- t-ZrO2 (101) slab in vacuum (P42/nmc, 6 cation layers), indexed on a 3.6 × 3.6 × 5.2 Å cell, bare, doped with 1 Ca for Zr and 1 O vacancy per 45 Å² cell, dopants in the outermost cation layer: PBEsol on r2SCAN+rVV10 geometries (remark: not checked against measurements) solution energy per calcium atom from rock-salt CaO, releasing monoclinic ZrO2 -1.316 eV per Ca, change in E_vac(dopant side) − E_vac(far side) due to doping -0.54 eV